First-principles data

According to PBE, Pb2SnTiO6 [R3m] (remark: doubtful: it includes the strain energy of another functional's geometry) has a heat of formation of -1.83 eV atom⁻¹. At the r2SCAN level, Cd5MgS5Se [P31m] shows a heat of formation of -0.95 eV atom⁻¹. According to r2SCAN, HfVO4 [P-4m2] (remark: doubtful: it includes the strain energy of another functional's geometry) has a heat of formation of -2.99 eV atom⁻¹. At the PET-OMat-S (machine-learned potential) level, MnFePd3Ni3 [Amm2] shows a heat of formation of -0.11 eV atom⁻¹. At the PBE level, Mo3RuCN3 [P3m1] (remark: doubtful: it includes the strain energy of another functional's geometry) shows a heat of formation of -0.09 eV atom⁻¹. At the PBEsol level, Au3In3Sb2 [Pmm2] (remark: doubtful: it includes the strain energy of another functional's geometry) shows a heat of formation of -0.03 eV atom⁻¹. According to vdW-DF-cx, NbSiCSn [Pmm2] has a heat of formation of 0.52 eV atom⁻¹. At the PBE level, Y2ScAlO6 [P4/mmm] shows a heat of formation of -3.09 eV atom⁻¹.